Computed values

Compound & System & Theory & Remark & Result \\
\hline
amorphous WO3 with 4.1 OH per nm² (a model of tungsten's native oxide) & reaction Ru(tmm)(CO)3 → Ru(tmm)(CO)2* + CO (Ru(tmm)(CO)3 = tricarbonyl(trimethylenemethane)ruthenium) at a full inhibitor layer of trimethoxy(propyl)silane (bound by Si(nPr)(OMe)3 + H* → SiC5H13O2* + CH4O; 2.0 per nm²), 1.46 nm² cell & optB88-vdW//r2SCAN+rVV10 & not checked against measurements; one patch of a glass that a learned potential made & adsorbed-product state energy with respect to the isolated reactants 1.20 eV; reaction energy between isolated reactants and isolated products 1.21 eV \\
CF adsorbed on amorphous HfO2 with 6.7 OH per nm² & coverage 0.84 per nm², intact & r2SCAN+rVV10 & not checked against measurements; one small patch, and a learned potential made the glass; at best metastable, as a reacted form is lower in r2SCAN+rVV10; a bond of the surface opens & adsorbate binding energy E$_{b}$ (more negative = stronger binding) -2.64 eV \\
RuCpEt(CO)2 adsorbed on bare β-Mo2N(001) & 0.69 intact molecules per nm² & r2SCAN+rVV10 & partly dissociated, with a bond stretched by over 18%; the surface is metastable, as it has a lower form & largest change in C–C bond distance upon adsorption 0.065 angstrom \\
SiH$_{2}$I$_{2}$/H/Si$_{0.5}$Ge$_{0.5}$(100)-(2×1) with 1 ML H, i.e. one H per surface dimer atom & 0.82 intact molecules per nm² & RPBE-D3//r2SCAN+rVV10 & not checked against measurements; one random arrangement of the alloy & adsorbate binding energy E$_{b}$ (more negative = stronger binding) -0.40 eV \\
the reaction Al(N(CH3)2)3* + RuCl4* → Al(N(CH3)2)3Cl* + RuCl3* on Al-terminated RuAl(100) & - & RPBE//rev-vdW-DF2 & the barrier may be too low, as DFT didn't follow the whole path; a lower minimum lies just before the saddle; only an estimate, as no saddle converged & E$_{a}$ relative to separately adsorbed reactants 0.42 eV \\
gaseous SiCl(NMe2) & name: chloro(dimethylamido)silicon & ωB97M-V//ωB97X-D3(BJ) & - & cation relaxation energy (E$_{relaxed}$ − E$_{neutral}$ geometry) -0.51 eV \\
wurtzite AlN with Zn on 8.33% of the cation sites and Ti on 8.33% of the cation sites & (0001) film at +1% biaxial strain, one quasi-random Al40Zn4Ti4N48 cell, single domain & r2SCAN+rVV10 & not checked against measurements & piezoelectric modulus e$_{33}$ 1.98 C/m²; piezoelectric modulus e$_{31}$ -0.53 C/m²; piezoelectric modulus e$_{15}$ -0.20 C/m²; effective thin-film piezoelectric coefficient e$_{31}$,f -1.27 C/m² \\
am-InGaZnO$_{4}$ & O atom (bonded to 1 In, 2 Ga and 1 Zn; 3.38 Å from the defect) at an O vacancy holding one H (charge -1; as H on metal; the missing O was bonded to 2 Ga and 1 Zn; nearest metals In at 2.0 Å, In at 2.1 Å, In at 2.4 Å, Ga at 2.8 Å and Ga at 3.5 Å) & DFT (r2SCAN) & such values missed their lab check; a learned potential made the glass; it may ionize in a larger cell; metals trap two of the electrons, and in HSE06 such forms are almost never as stable as charge +1 & ¹⁷O C_Q -2.12 MHz; quadrupole asymmetry parameter η 0.79 \\
clean Cu(111) surface & reaction MoO2Cl2 → MoO2Cl* + Cl* at a full inhibitor layer of acetylacetone (enol) (bound by Hacac → C5H7O2* + ½ H2; 2.7 per nm²), less one molecule per cell,, 10 Pa gas pressure, 1.48 nm² cell & transition-state theory on optB88-vdW//r2SCAN+rVV10 & not checked against measurements; from a constrained structure, not a true saddle; the inhibitors move aside, over an unknown barrier; with estimated vibrations & log k (base 10, k in s⁻¹) for the surface reaction from the adsorbed state at 400 °C 13.1 \\
clean Ru(0001) surface & reaction toluidine → C7H8N* + H* (by C-H scission; toluidine = p-toluidine), 1.01 nm² of surface per supercell & r2SCAN+rVV10 & not checked against measurements & adsorbed-product state energy with respect to the isolated reactants -3.53 eV \\
*HCOO → *HCO + *O over Co(0001) & - & RPBE//rev-vdW-DF2 & - & intrinsic activation energy of the surface step, from the adsorbed reactant 1.14 eV \\
the aqueous cleavage of the Sn-O bond of Sn(OH)3-OSn(OH)3 (a cluster model of SnO2) by HF2⁻ & no further explicit waters, etchant at 1 mol/L, an alternative to the lowest path found, a path on which the metal first binds the new group & r2SCAN-D4/SMD//B3LYP-D4 & this method missed its lab check; the metal has fewer neighbors than in many solids, so may react far more easily than its film; the metal may hold too few waters; with so few waters the separated reactants lie too high, so the etchant seems too reactive; ωB97M-V's barriers on metals are below measured ones; forms with a further bridge, which can be much lower, were left out & Gibbs free energy barrier at 25 °C (largest rise from the reactants or any preceding minimum) 107.4 kJ mol⁻¹ \\
C/Ni(111) adlayer system with atomic C & slab area 0.85 × 10⁻¹⁴ cm² per cell & rev-vdW-DF2 & the surface itself rearranges; may be far too high, as forms that rebuild the surface were set aside; the thin slab's top layer has slid & Φ at 13.0 adsorbates per nm² 5.56 eV; mean atoms-in-molecules (Bader) net charge per adsorbate at 13.0 per square nanometre -0.71 e \\
the reaction 7/4 NiSi2(s) + SiH3N(CH3)2(g) → 1/4 Si3N4(s) + 7/4 NiSi(s) + 2 SiC(s) + 9/2 H2(g) & - & RPBE//rev-vdW-DF2 & not checked against measurements & reaction energy without zero-point or thermal corrections -0.97 eV; reaction Gibbs energy at 200 °C with all gaseous species at partial pressures of 1 bar -3.18 eV; reaction Gibbs energy at 300 °C with all gaseous species at partial pressures of 1 bar -3.50 eV; reaction Gibbs energy at 400 °C with all gaseous species at partial pressures of 1 bar -3.82 eV \\
bromellite (BeO) & Ta substitutional on Be & hybrid DFT (HSE06) & not converged with the cell's size; spin-orbit coupling matters here, and is left out; less sure for a partly filled d or f shell; the host's gap may be too narrow & (3-/-) defect level above the top of the valence band 7.99 eV; (3-/-) defect level below the bottom of the conduction band 1.57 eV; (4-/3-) defect level above the top of the valence band 9.11 eV; (4-/3-) defect level below the bottom of the conduction band 0.45 eV \\
mono-F-terminated Si(100)-(2×1) (one F bonded to each dimer atom) & etch step (*Si)2(*SiF)Si• + COF2(g) → (*Si)2(*SiF)SiF + COF(g) (the dangling bond taking F from COF2), periodic surface cell, 1.18 nm² in area & HSE06-D3(BJ)//r2SCAN+rVV10 with a CCSD(T) cluster correction & not checked against measurements & adsorption energy before reaction (negative if bound) -0.35 eV; ΔE (separated reactants → separated products) -0.47 eV; energy of reaction from the isolated reactants to the adsorbed products, without desorption -0.77 eV; E$_{des}$ of the gaseous product 0.30 eV \\